Q: What does PBE give for γ-Ge₃N₄ (Fd-3m, no. 227)?
A: The Voigt–Reuss–Hill shear modulus is 158.1 GPa, the E_VRH is 379.7 GPa, the elastic stiffness coefficient c11 is 346.6 GPa, the elastic stiffness coefficient c12 is 144.2 GPa and the elastic stiffness coefficient c44 is 213.2 GPa.
In experiments on Ge3N4 (Fd-3m), the shear modulus is 141 GPa (γ, spinel, nanoindentation).